Calculations on the reaction O-SiH2Me* + O3 → O-SiH2(OOOMe)* (oxidant's insertion; following O-H* + SiH3Me → O-SiH2Me* + H2; the grafted Si is bonded to one O of the surface) on α-cristobalite SiO2(101) with 4.9 single silanols per nm² (1.63 nm² cell) with r²SCAN+rVV10 yield a Bader partial charge of the reacting silicon atom at the transition state of 2.98 e and a Bader partial charge of the reacting carbon atom at the transition state of -0.41 e.